[B3LYP-D4/C-PCM with no outer waters] aqueous [La(C4H3O6)(H2O)6], tricapped trigonal prismatic, singlet, ligand bound by 1 alcohol O, 1 alcohol OH and 1 carboxyl O, protonated at coordinated alcohol O; ligand, in any protonation state: L-tartrate: La–ligand alcohol O bond length = 2.396 Å, La–O(carboxyl) bond length = 2.633 Å, bond length between lanthanum and the ligand's alcohol OH = 2.744 Å, d_min(La–OH2) = 2.657 Å, longest La–OH2 bond length = 2.719 Å